DFT-r2SCAN run on Mg₃ZnIn₂ (Amm2) finished: mean distance from Zn to its 12 nearest neighbours = 3.113 Å